Computed values

TiN (100), bare, reaction Ru(tmm)(CO)3 → Ru(tmm)(CO)2* + CO* (Ru(tmm)(CO)3 = tricarbonyl(trimethylenemethane)ruthenium) at a full inhibitor layer of 1-hexyne (bound by BuCCH → C6H9* + ½ H2; 5.6 per nm²), slab cell with a surface area of 1.78 nm² / r2SCAN+rVV10 (remark: a spectator ligand has slipped on or left its metal; an unconfirmed saddle; the inhibitors move aside, over an unknown barrier) / atoms-in-molecules (AIM) charge of the reacting Ti atom at the transition state 1.91 e / atoms-in-molecules (AIM) charge of the reacting Ru atom at the transition state 0.91 e / atoms-in-molecules (AIM) charge of the reacting C atom at the transition state 1.16 e